Computed values

r2SCAN run on Ag3SBr (Fmm2) finished: formation energy = -0.28 eV/atom
PET-OMat-S (machine-learned potential) run on ordered GaP0.5As0.5 (Cm, #8) finished: formation energy = -0.37 eV/atom
LDA run on Pt2Si3 (P63/mmc) (remark: doubtful: it includes the strain energy of another functional's geometry) finished: formation energy = -0.58 eV/atom
r2SCAN+rVV10 run on antiperovskite PbCa3O finished: formation energy = -1.77 eV/atom
r2SCAN run on NbTiH4 (R-3m, #166) (remark: doubtful: it includes the strain energy of another functional's geometry) finished: formation energy = -0.41 eV/atom
rVV10 run on ordered Mg2Hf0.5Ti0.5O4 (C2/m, #12) (remark: doubtful: it includes the strain energy of another functional's geometry) finished: formation energy = -3.12 eV/atom
PBEsol run on Pt3TiSi3Ge (Pm, #6) finished: formation energy = -0.62 eV/atom
PBE run on HfMo3S8 (P-6m2) (remark: doubtful: it includes the strain energy of another functional's geometry) finished: formation energy = -0.93 eV/atom
PBEsol run on Zr3TiSe8 (Pmm2) (remark: doubtful: it includes the strain energy of another functional's geometry) finished: formation energy = -1.01 eV/atom
PBE run on NbTaN (P4/nmm, #129) finished: formation energy = -0.70 eV/atom
PBE run on Fe4Cr2YGe6 (Cmcm, #63) finished: formation energy = -0.25 eV/atom
revTPSS run on In3PAsSb (P3m1) (remark: doubtful: it includes the strain energy of another functional's geometry) finished: formation energy = -0.08 eV/atom
SevenNet-0 (machine-learned potential) run on KLaTi2O6 (I-42m) finished: formation energy = -3.05 eV/atom
PBEsol run on CuW (P4/nmm, #129) finished: formation energy = 0.35 eV/atom
r2SCAN run on ordered In0.5Ga0.5As0.5Sb0.5 (Cm, #8) (remark: doubtful: it includes the strain energy of another functional's geometry) finished: formation energy = -0.27 eV/atom
PBE run on Ru2Mo2CN3 (P3m1, #156) finished: formation energy = 0.23 eV/atom
r2SCAN run on VHf2TiO8 (Pmmm, #47) (remark: doubtful: it includes the strain energy of another functional's geometry) finished: formation energy = -3.39 eV/atom
PBEsol run on ordered Mg0.25Cd0.25Zn0.5Te (Pm, #6) finished: formation energy = -0.48 eV/atom
PBE run on NiPtRu2Si4 (Pm, #6) finished: formation energy = -0.63 eV/atom
PBEsol run on LiMnF3 (Pm-3m) finished: formation energy = -2.33 eV/atom
LDA run on PdCo3Si4 (R3, #146) (remark: doubtful: it includes the strain energy of another functional's geometry) finished: formation energy = -0.61 eV/atom
SevenNet-0 (machine-learned potential) run on Ni2Hf3Si3 (Cmcm, #63) finished: formation energy = -0.89 eV/atom
LDA run on Y2GeSiO7 (Cm, #8) (remark: doubtful: it includes the strain energy of another functional's geometry) finished: formation energy = -3.25 eV/atom
PBEsol run on Mn4WVHf2 (R-3m, #166) finished: formation energy = -0.15 eV/atom
PBEsol run on ordered Cd0.5Hg0.5Se (P4/mmm, #123), input structure: Amm2 (No. 38) finished: formation energy = -0.30 eV/atom
MS2 run on Ge3C (P63mc) (remark: doubtful: it includes the strain energy of another functional's geometry) finished: formation energy = 0.58 eV/atom
PBE run on InS (P63/mmc) (remark: doubtful: it includes the strain energy of another functional's geometry) finished: formation energy = -0.34 eV/atom; vs experiment: InS (Pnnm): formation enthalpy = -0.716 eV/atom (298 K)
PBEsol run on ordered Cu3Sb1.5As0.5 (R-3m, #166) finished: formation energy = 0.25 eV/atom
PBE run on MgGeSb2 (Pna21) finished: formation energy = -0.07 eV/atom
PBE+D3 run on Ga3Cd3K2 (R3m, #160) (remark: doubtful: it includes the strain energy of another functional's geometry) finished: formation energy = 0.05 eV/atom
PBE run on Pd2BC2 (I4/mmm) finished: formation energy = 0.76 eV/atom
PET-OMat-S (machine-learned potential) run on Pb2Os3La (P6/mmm, #191) finished: formation energy = 0.60 eV/atom